Computed values

r²SCAN gives VTa2Nb2 (#12) a mean V-site bond distance (CN = 14) of 2.978 angstrom.